DFT results

We ran LAK on a neutral Zr_i center in ordered Hf0.25Zr0.75O2 (I-42m) (24-site supercell, all Δμ = 0 relative to the elemental phases) (remark: doubtful: it includes the strain energy of another functional's geometry) and found that its energy of formation is 4.8 eV.

When a neutral V_Zr center in ordered Zr0.75Ti0.25C (Pm-3m) (32-site supercell, all Δμ = 0 relative to the elemental phases) is calculated with SevenNet-0 (machine-learned potential), the energy of formation is 8.3 eV.